According to CCSD(T)//ωB97X-D3(BJ), cleavage of the OsF–O bond in gas-phase OsOF (remark: not checked against measurements; some of this molecule's thresholds have a large triples correction; includes a large, rough spin-orbit shift) has a bond dissociation energy (BDE) at 0 K of 6.06 eV.
According to r2SCAN-D4//ωB97X-D3(BJ), the Ta–Cl bond in gas-phase TaCl (remark: not checked against measurements; a ground state's spin is unsure; an atom's spin-orbit lowering may be too small) has a bond dissociation energy (BDE) at 0 K of 4.44 eV.
At the B2GP-PLYP-D3(BJ)//ωB97X-D3(BJ) level, cleavage of the RuI(CO)4–I bond in gas-phase RuI2(CO)4 (remark: not checked against measurements) shows a bond dissociation energy (BDE) at 0 K of 2.25 eV.
At the r2SCAN-D4//ωB97X-D3(BJ) level, the gas-phase dissociation GeOI2 → GeOI + I (remark: not checked against measurements) shows a bond dissociation energy (BDE) at 0 K of 2.03 eV.
According to r2SCAN-D4//ωB97X-D3(BJ), the removal of O2CH from gaseous Co(O2CH)2 to leave Co(O2CH) (remark: not checked against measurements) has a bond dissociation energy (BDE) at 0 K of 4.60 eV.
According to ωB97M-V//ωB97X-D3(BJ), the gas-phase dissociation InCl(OH) → In(OH) + Cl (remark: not checked against measurements) has a bond dissociation energy (BDE) at 0 K of 2.01 eV.
According to ωB97M-V//ωB97X-D3(BJ), cleavage of the CFCl2–I bond in gas-phase CFCl2I (remark: not checked against measurements) has a bond dissociation energy (BDE) at 0 K of 1.82 eV.
At the r2SCAN-D4//ωB97X-D3(BJ) level, the gas-phase dissociation GaH2Ph → GaH2 + Ph (remark: not checked against measurements) shows a bond dissociation energy (BDE) at 0 K of 3.45 eV.